First-principles data

Na3ClI2 in P-3m1, neutral Na interstitial, 24-atom cell, from the pure elements by SevenNet-l3i5 (machine-learned potential) => formation energy -0.21 eV
HfS$_4$Sn in P$\bar{3}$m1, #164, neutral S-on-Sn antisite (S$_{\mathrm{Sn}}$), pure-element reservoirs, 24-atom supercell by revTPSS (remark: doubtful: it includes the strain energy of another functional's geometry) => formation energy 3.40 eV
GeSi3 in P3m1, neutral Si vacancy (site 2 of 9), 48-atom cell, Si-rich by DFT-r2SCAN (remark: doubtful: it includes the strain energy of another functional's geometry) => formation energy 2.83 eV
O$_6$SnTi$_2$ in C2, #5, neutral interstitial H atom (H$_{\mathrm{i}}$), pure-element reservoirs, 36-atom supercell by r2SCAN+D3(BJ)-ATM (remark: doubtful: it includes the strain energy of another functional's geometry) => formation energy 0.73 eV
SiO2 in C2, neutral O vacancy (site 3 of 5), 24-atom cell, O-rich by DFT-PBE (remark: doubtful) => formation energy 5.51 eV
MoSSe$_3$Ta in P3m1, #156, neutral interstitial H atom (H$_{\mathrm{i}}$), pure-element reservoirs, 24-atom supercell by PBE+D3(BJ) => formation energy -0.75 eV
TaMoS4, neutral Ta vacancy in a sheet, 36-atom cell, from the pure elements by DFT-r2SCAN => formation energy 7.58 eV
C$_4$Ge$_4$Si$_5$Sn$_3$ in P3m1, #156, neutral vacant Ge site (Va$_{\mathrm{Ge}}$) (site 4 of 4), pure-element reservoirs, 48-atom supercell by DFT-PBEsol => formation energy -1.65 eV